Simulation summary

compound & space group & case & theory & result \\
\hline
C$_{11}$H$_{7}$ClN$_{4}$O & P$\bar{1}$ & - & r2SCAN+rVV10 & C–H nearest-neighbor distance 1.07 Å; C–N nearest-neighbor distance 1.16 Å; C–O nearest-neighbor distance 1.22 Å; smallest carbon–carbon separation d$_{min}$ 1.33 Å; C–Cl nearest-neighbor distance 1.72 Å \\
WNi$_{8}$Ir$_{2}$ & P$\bar{1}$ & - & r²SCAN & formation energy -0.02 eV atom⁻¹ \\
LaY$_{3}$Ti$_{4}$O$_{12}$ & Pm & - & r2SCAN+U shifted to the HSE06 gap & static index of refraction (electronic only) 2.23; high-frequency dielectric constant 4.98; n at 589 nm 2.47; static electronic birefringence 0.097; optical anisotropy Δn (589 nm) 0.267; direct optical absorption onset E$_{onset}$ at 1 μm⁻¹ 2.33 eV \\
CuMn3O8 & R-3m & - & r2SCAN+U+rVV10 & density of states at the Fermi energy 0.18 per eV per atom \\
Sr2YbPaO6 & R-3m & - & r2SCAN shifted to the HSE06 gap & refractive index at 589 nm (E ⊥ c) 1.80; n (E ∥ c, λ = 589 nm) 1.83 \\
TiFeSb & Pnma & 121Sb Mössbauer parameters & r²SCAN & Sb isomer shift relative to InSb 2.70 mm/s; quadrupole coupling eQV_zz at the Sb site -1.38 mm/s; electric field gradient V$_{zz}$ at Sb 3.15 ×10²¹ V/m²; electric field gradient asymmetry η at the antimony nucleus 0.46 \\
InPO4 & I-4 & - & r²SCAN & P–O nearest-neighbor distance 1.54 Å; In–O nearest-neighbor distance 2.03 Å \\
BaMg$_{2}$PdGa & P4/mmm & - & r²SCAN & reflectivity at 450 nm 56 %; reflectivity at 550 nm 53 %; reflectivity at 633 nm 47 %; reflectivity at 650 nm 46 % \\
Ba$_{8}$SrMg$_{2}$ & C2/m & - & r²SCAN & formation energy 0.01 eV atom⁻¹ \\
Ba2PdTaO6 & Fm-3m & - & HSE & calculated VBM–CBM gap 0.00 eV \\
Th$_{2}$NbB$_{6}$C$_{3}$ & P6/mmm & - & r²SCAN & 6d-projected local density of states at the Fermi level per eV per thorium atom 0.080; 5f-projected local density of states at the Fermi level per eV per thorium atom 0.26; 4d-projected local density of states at the Fermi level per eV per niobium atom 0.63; 2p-projected local density of states at the Fermi level per eV per boron atom 0.12; 2p-projected local density of states at the Fermi level per eV per carbon atom 0.18 \\
Mg$_{3}$Pt$_{5}$ & Cmmm & - & r²SCAN & small-sphere absorption in water over the 400–700 nm range 16 μm²/μm³; small-sphere absorption in water over the 700–1350 nm range 4.5 μm²/μm³ \\
Y$_{4}$RuPd$_{2}$ & R$\bar{3}$m & - & r²SCAN & average QTAIM charge of Y 1.53 e; average QTAIM charge of Ru -1.85 e; average QTAIM charge of Pd -2.13 e \\
Rb$_{2}$TiHF$_{7}$ & P2$_{1}$/m & - & r²SCAN & electric field gradient V$_{zz}$ at Ti 1.83 ×10²¹ V/m²; electric field gradient asymmetry η at the titanium nucleus 0.13; Ti NQCC (absolute value) 10.9 MHz; highest ν$_{NQR}$(Ti) 2.34 MHz; electric field gradient V$_{zz}$ at H 3.07 ×10²¹ V/m²; electric field gradient asymmetry η at the hydrogen nucleus 0.01 \\
MgHf$_{2}$Zr$_{6}$ & P$\bar{6}$m2 & - & r²SCAN & electric field gradient V$_{zz}$ at Mg -2.28 ×10²¹ V/m²; electric field gradient asymmetry η at the magnesium nucleus 0.00; Mg NQCC (absolute value) 11.0 MHz; highest ν$_{NQR}$(Mg) 3.29 MHz; electric field gradient V$_{zz}$ at Hf 12.2 ×10²¹ V/m²; electric field gradient asymmetry η at the hafnium nucleus 0.00 \\
Cr$_{3}$SeI$_{4}$Cl$_{3}$ & P3m1 & - & r2SCAN+U+rVV10 & n(Cr 3d) per atom summed over filled states 4.6; VBM-referenced center of mass of the occupied Cr 3d partial DOS -2.73 eV; n(Se 4p) per atom summed over filled states 4.5; VBM-referenced center of mass of the occupied Se 4p partial DOS -2.30 eV; n(I 5p) per atom summed over filled states 5.2; VBM-referenced center of mass of the occupied I 5p partial DOS -2.35 eV \\